DFT results

Formula	Symmetry	Case	Theory	Net moment [μB/atom]
VSn₂PtS₈	P3̄m1	keeping the VSn₂PtSe₈ lattice	rev-vdW-DF2	0.08
CsScMnI₆	P312	-3% equibiaxial strain in (0001)	MGGAC	0.56